Simulation summary

crystal & symmetry & method & E$_{mix}$ (ref. Rb$_{4}$TeSSe$_{4}$ and Cs$_{4}$TeSSe$_{4}$, both Cm) [meV per atom] \\
\hline
ordered Cs$_{0.5}$Rb$_{1.5}$Te$_{0.5}$S$_{0.5}$Se$_{2}$ & Cm & HSE & -0.885 \\
ordered CsRbTe$_{0.5}$S$_{0.5}$Se$_{2}$ & Cm & HSE & 4.509 \\